Simulation summary

With r2SCAN, we obtain for TlZnPO4 (P21) a density of 5.75 g/cm^3, a decomposition energy (negative if stable) of -24 meV per atom and a cohesive energy of 4.61 eV atom⁻¹.
Calculations on tetragonal Ta3WMo2N2 (P4mm, No. 99) with PBE yield a density of 14.42 g/cm^3, a decomposition energy (negative if stable) of 39 meV per atom, a cohesive energy of 7.59 eV atom⁻¹ and a density of states at the Fermi level of 0.32 per eV per atom.
Calculations on rhombohedral LuUAs2 (R-3m, No. 166) with r2SCAN yield a density of 9.69 g/cm^3, a decomposition energy (negative if stable) of -5 meV per atom, a cohesive energy of 5.34 eV atom⁻¹ and a density of states at the Fermi level of 0.26 per eV per atom.
With r2SCAN, we obtain for hexagonal CaCuP (P63/mmc, No. 194) a density of 4.07 g/cm^3, a decomposition energy (negative if stable) of -131 meV per atom, a cohesive energy of 4.12 eV atom⁻¹ and a density of states at the Fermi level of 0.037 per eV per atom.